DFT results

## lanthanum indate (100)–chromium(110) interface
r2SCAN+rVV10 with HSE06 band edges results
Ec − EF at the interface: 0.57 eV

## a-Al0.6Ge0.4O1.7 on a silicon substrate
DFT-r2SCAN results
remark: a learned potential made the glass; this method failed its lab check
dielectric film density: 3.265 g/cm^3
electronic dielectric constant of the gate insulator: 2.612

## cubic SiC2N4(110) with a cubic germanium(110) overlayer
r2SCAN+rVV10 results
interfacial work of separation: 0.74 J/m^2
smallest cross-interface atomic separation: 1.93 angstrom
interfacial dipole: -0.05 eV

## orthorhombic palladium monogermanide (111) deposited on cubic silicon(111)
r2SCAN+rVV10 with HSE06 band edges results
remark: this method failed a lab check: a barrier's change between two metals on one substrate
Ec − EF at the interface: 0.64 eV
EF − Ev at the interface: 0.48 eV